Calculated properties

Calculations on C6H12CaO14P2 (P-1) with r2SCAN+rVV10 yield a 1s orbital population per H atom (occupied states) of 0.5, a hydrogen 1s band centre (filled states only, valence band top at zero) of -6.63 eV, a 2p orbital population per C atom (occupied states) of 2.5, a carbon 2p band centre (filled states only, valence band top at zero) of -4.74 eV, a 3p orbital population per P atom (occupied states) of 1.1 and a phosphorus 3p band centre (filled states only, valence band top at zero) of -5.45 eV.
With r2SCAN+rVV10, we obtain for Rb8O5 (C2/m, #12) a Fermi-level DOS projected onto O 2p orbitals (per eV per O atom) of 1.49.
With r2SCAN+rVV10, we obtain for Cs2RbGe2Cl7 (C2/m) a computed direct gap Eg^dir of 2.13 eV.
Calculations on ScGdGe2O7 (C2, #5) with r2SCAN yield a compression modulus of 131 GPa.